Crystal	Method	Distance to the nearest Nb atom (at the easiest hop's saddle) [Å]	Height above the clean surface's outermost atom (at the easiest hop's saddle) [Å]	Bader charge (at the easiest hop's saddle) [e]	Magnitude of its Hirshfeld spin moment (at the easiest hop's saddle) [μB]
N_1 on Nb(110)	r²SCAN+rVV10	1.92	1.20	-1.37	0.00